DFT results

HSE06 run on trigonal SnPb₂STe₂ (space group No. 164) finished: calculated widest gap near the Fermi level = 0.613 eV, calculated gap between filled and empty levels = 0.613 eV
r²SCAN run on Ir4P5N3 (space group P1) finished: calculated band gap = 0.28 eV
r²SCAN+rVV10 run on tetragonal BeCN₂ (space group No. 122), point defect Sb_Be, site fraction 1/12 finished: net spin moment of the cell = 1 μB, largest spin moment on one atom = 0.282 μB
HSE06 run on CuC₄N₂H₄Cl₂, point defect Zn_Cu in a sheet, site fraction 1/4 finished: calculated widest gap near the Fermi level = 3.120 eV, calculated gap between filled and empty levels = 3.120 eV
r²SCAN run on rhombohedral CuCo₃Nb₂ (space group No. 166), neutral point defect V_Co, 24-atom cell, chemical potentials of the pure elements (remark: doubtful: the cells may be in different spin or electronic states, so their differences needn't come from the stated change) finished: defect formation energy = 0.22 eV
PBEsol run on tetragonal Al₄Co₃Mn (space group No. 123), neutral point defect Mn_Co (site 1 of 2), 32-atom cell, chemical potentials of the pure elements finished: defect formation energy = 1.00 eV
r²SCAN run on orthorhombic Ti₂HfSiO₈ (space group No. 35), vanadium substituting for titanium (site 2 of 2), site fraction 1/4 finished: net spin moment of the cell = 1 μB, largest spin moment on one atom = 0.838 μB
r²SCAN run on orthorhombic UCs₂O₄ (space group No. 65), neutral point defect V_U, 28-site supercell finished: net spin moment of the cell = 6 μB, largest spin moment on one atom = 0.800 μB